Within r2SCAN meta-GGA, AgF₆IrPd (P4₂nm, No. 102) is found to have an EFG Vzz (Ag) of 3.26 ×10²¹ V/m² and an electric field gradient asymmetry η at the silver nucleus of 0.16. Within r2SCAN meta-GGA, Mg2Ru2Sn (P4/mbm) is found to have an unscreened intraband plasma energy of 3.00 eV, a minimum unscreened plasma energy over polarizations of 2.37 eV, a position of the lowest plasmon resonance of 15.10 eV, a percentage of solar radiation absorbed by an opaque slab of 49 %, a T_vis of a 10 nm film of 22 % and a bandwidth of hyperbolic dispersion of 0.00 eV.